First-principles data

Task: estimate the ωB97M-V/SMD//B3LYP-D4 result for the third first-order saddle point in the H2O2-driven aqueous oxidation of the In-P bond of the InP cluster model In(OH)2(H2O)-PH2 (3 further explicit waters, etchant at 1 mol/L, multistep oxidation; at this point: In-O forms and 2 H transfers).
Answer: In-P Wiberg bond order (bond to the leaving group) 0.68, charge of the central In in Knizia's intrinsic atomic orbital scheme 1.36 e, intrinsic atomic orbital (IAO) charge of the departing phosphorus 0.86 e and WBI of the forming In–O bond 0.16